Computed values

## Mg₆PdIn₂ in P6̄2m, No. 189
HSE results
density of states N(E) averaged over approximately EF ± 0.2 eV: 0.303 states/eV per atom

## Mg₄IrPdGe₂ in P6̄m2, No. 187
MACE-MPA-0 (machine-learned potential) results
polycrystalline shear modulus in the Voigt-Reuss-Hill approximation: 43.89 GPa
VRH-averaged elastic modulus E: 112.6 GPa
elastic constant C11: 162.3 GPa
elastic constant C12: 92.51 GPa
elastic constant C13: 34.19 GPa
elastic constant C33: 144.1 GPa